{"formula": "SrCuAs", "sg": "P63/mmc", "xc": "r2SCAN+U", "total magnetic moment per atom [μB per atom]": 0.00}
{"formula": "Sc6Ge", "sg": "Amm2", "xc": "DFT (r2SCAN)", "remark": "the magnetic order is undecided", "maximum magnetic moment on an individual atom [μB]": 0.09, "μ0M [T]": 0.00, "absolute spin polarisation at the Fermi level [%]": 0.00, "energy of the lowest non-ferromagnetic order relative to the ferromagnetic state [meV per magnetic atom]": -1}
{"formula": "SrNi4CuSi3", "sg": "Cmcm", "xc": "DFT (r2SCAN)", "total magnetic moment per atom [μB per atom]": 0.00}
{"formula": "Hf3Ni3As4", "sg": "I-43d", "xc": "hybrid DFT (HSE06)", "calculated band gap [eV]": 1.26}
{"formula": "CaZrO", "sg": "P-3m1", "xc": "DFT (r2SCAN)", "density ρ [g/cm^3]": 4.41, "decomposition energy (negative if stable) [meV per atom]": 357, "cohesive energy (E_coh) [eV/atom]": 5.33, "DOS at the Fermi level [per eV per atom]": 0.43}
{"formula": "LiMgCr6GaC3", "sg": "Ama2", "xc": "DFT (r2SCAN)", "remark": "the magnetic order is undecided", "total magnetic moment per atom [μB per atom]": 0.00}
{"formula": "Zn2BeO3", "sg": "Cc", "xc": "DFT (r2SCAN)", "calculated smallest direct band-gap energy Eg,dir [eV]": 2.55}
{"formula": "MnCN2", "sg": "R-3m", "xc": "the relaxation of a second structure type (r2SCAN)", "DFT band gap change on transformation to the chalcopyrite structure [eV]": -0.50, "ΔV/V0 (original phase → chalcopyrite) [%]": -30.8}
{"formula": "Bi4Fe2O9", "sg": "C2", "xc": "r2SCAN+rVV10", "shear modulus μ [GPa]": 29, "Young's modulus [GPa]": 74}
{"formula": "MoN2", "sg": "P-6m2", "xc": "DFT (r2SCAN)", "total magnetic moment per atom [μB per atom]": 0.00}
{"formula": "Sc5C3As", "sg": "C2/m", "xc": "DFT (r2SCAN)", "mean atomic volume [Å³/atom]": 15.5}
{"formula": "LiSi2B", "sg": "P42/nmc", "xc": "DFT (r2SCAN)", "bulk modulus B [GPa]": 109}